DFT results

Crystal; Case; Functional; Remark; Result
bare tetragonal SrTiO3(001), TiO2-ended; ordered monolayer of the sulfonic acid C4H10O3S (R-SO3H → RSO3* + H*, R = butyl, H* on a surface anion); optB88-vdW on rev-vdW-DF2 geometries; this kind of calculation missed its lab check; surface density that minimises the energy per adsorbed molecule (2.2, 3.3 and 4.95 compared) 3.30 molecules/nm²
uncoated rutile-phase SnO2(110); ordered monolayer of the phosphonic acid C7H9O3P (R-PO(OH)2 → RPO3H* + H*, R = benzyl, H* on a surface anion); BEEF-vdW on rev-vdW-DF2 geometries; "this kind of calculation missed its lab check; sensitive to the slab's thickness; at one density or more, not every molecule is bonded to the surface; at one density or more, a proton has passed between the heads, so the equation gives their average form; at one density or more, protons moved, so the layer isn't quite the equation's product"; surface density that minimises the energy per adsorbed molecule (2.33, 3.11 and 4.66 compared) 2.33 molecules/nm²
clean Ag(111); ordered monolayer of the phosphonic acid C6H2F5O3P (R-PO(OH)2 → RPO3H* + ½ H2, R = pentafluorophenyl); optB88-vdW on rev-vdW-DF2 geometries; this kind of calculation missed its lab check; surface density that minimises the energy per adsorbed molecule (2.78, 3.47 and 3.97 compared) 3.97 molecules/nm²
bare Ru(0001); ordered monolayer of the thiol C6H6S (R-SH → RS* + ½ H2, R = phenyl); BEEF-vdW on rev-vdW-DF2 geometries; "this kind of calculation missed its lab check; at one density or more, a ring has leant over, and binds through its carbons"; surface density that minimises the energy per adsorbed molecule (3.17, 3.97 and 4.54 compared) 4.54 molecules/nm²
bare wurtzite ZnO(10-10); ordered monolayer of the phosphonic acid C6H2F5O3P (R-PO(OH)2 → RPO3H* + H*, R = pentafluorophenyl, H* on a surface anion); r2SCAN+rVV10 on rev-vdW-DF2 geometries; "this kind of calculation missed its lab check; at one density or more, protons moved, so the layer isn't quite the equation's product"; surface density that minimises the energy per adsorbed molecule (2.39, 2.98 and 3.98 compared) 2.39 molecules/nm²
unfunctionalized TiN(100); ordered monolayer of the sulfonic acid C4H10O3S (R-SO3H → RSO3* + ½ H2, R = butyl); rev-vdW-DF2; this kind of calculation missed its lab check; surface density that minimises the energy per adsorbed molecule (3.2, 3.74 and 4.48 compared) 3.20 molecules/nm²
clean Al(111); ordered monolayer of the carboxylic acid C12H24O3 (R-COOH → RCOO* + ½ H2, R = 11-hydroxyundecyl); optB88-vdW on rev-vdW-DF2 geometries; this kind of calculation missed its lab check; surface density that minimises the energy per adsorbed molecule (3.63, 4.15 and 4.84 compared) 4.84 molecules/nm²
hydroxylated α-Al2O3(1-102), with 4.1 terminal OH and 4.1 bridging OH per nm²; ordered monolayer of the aminosilane C22H49NSi (O-H* + R-SiMe2(NMe2) → O-SiMe2R* + HNMe2, R = octadecyl); rev-vdW-DF2; this kind of calculation missed its lab check; grafting density σ with the lower energy per molecule (tested at 2.05 and 2.74) 2.05 molecules/nm²
clean Rh(111); ordered monolayer of the phosphonic acid C12H27O3P (R-PO(OH)2 → RPO3* + H2, R = dodecyl); BEEF-vdW on rev-vdW-DF2 geometries; this kind of calculation missed its lab check; surface density that minimises the energy per adsorbed molecule (3.22, 4.02 and 4.6 compared) 4.02 molecules/nm²
bare WC(0001), ending in W; ordered monolayer of the phosphonic acid C10H6F17O3P (R-PO(OH)2 → RPO3H* + ½ H2, R = 1H,1H,2H,2H-perfluorodecyl); BEEF-vdW on rev-vdW-DF2 geometries; this kind of calculation missed its lab check; surface density that minimises the energy per adsorbed molecule (2.28, 2.73 and 3.42 compared) 3.42 molecules/nm²
clean Ir(111); ordered monolayer of the phosphonic acid C6H2F5O3P (R-PO(OH)2 → RPO3H* + ½ H2, R = pentafluorophenyl); optB88-vdW on rev-vdW-DF2 geometries; this kind of calculation missed its lab check; surface density that minimises the energy per adsorbed molecule (2.62, 3.14 and 3.93 compared) 3.93 molecules/nm²
clean Cu(110); ordered monolayer of the phosphonic acid C12H27O3P (R-PO(OH)2 → RPO3H* + ½ H2, R = dodecyl); optB88-vdW on rev-vdW-DF2 geometries; this kind of calculation missed its lab check; surface density that minimises the energy per adsorbed molecule (3.19, 3.72 and 4.46 compared) 4.46 molecules/nm²
β-Si3N4(0001) (6.0 OH/nm², 6.0 NH/nm²); ordered monolayer of the silanetriol C12H25F3O3Si (O-H* + R-Si(OH)3 → O-Si(OH)2R* + H2O, R = 12,12,12-trifluorododecyl); optB88-vdW on rev-vdW-DF2 geometries; "this kind of calculation missed its lab check; the silanes aren't cross-linked"; grafting density σ with the lower energy per molecule (tested at 2 and 4) 2.00 molecules/nm²
clean Au(111); ordered monolayer of the sulfonic acid C10H5F17O3S (R-SO3H → RSO3* + ½ H2, R = 1H,1H,2H,2H-perfluorodecyl); r2SCAN+rVV10 on rev-vdW-DF2 geometries; "this kind of calculation missed its lab check; without the herringbone reconstruction"; surface density that minimises the energy per adsorbed molecule (2.29, 2.75 and 3.43 compared) 3.43 molecules/nm²
unfunctionalized NiAl(110); ordered monolayer of the phosphonic acid C7H9O3P (R-PO(OH)2 → RPO3H* + ½ H2, R = benzyl); BEEF-vdW on rev-vdW-DF2 geometries; this kind of calculation missed its lab check; grafting density σ with the lower energy per molecule (tested at 3.46 and 4.33) 3.46 molecules/nm²
bare monoclinic HfO2(001) substrate; ordered monolayer of the carboxylic acid C12H24O3 (R-COOH → RCOO* + H*, R = 11-hydroxyundecyl, H* on a surface anion); r2SCAN+rVV10 on rev-vdW-DF2 geometries; "this kind of calculation missed its lab check; at one density or more, includes a rearrangement of the surface"; grafting density σ with the lower energy per molecule (tested at 2.53 and 3.79) 2.53 molecules/nm²
bare hexagonal La2O3(0001); ordered monolayer of the carboxylic acid C19H38O2 (R-COOH → RCOO* + H*, R = octadecyl, H* on a surface anion); rev-vdW-DF2; "this kind of calculation missed its lab check; at one density or more, includes a rearrangement of the surface"; surface density that minimises the energy per adsorbed molecule (2.99, 3.74 and 4.99 compared) 3.74 molecules/nm²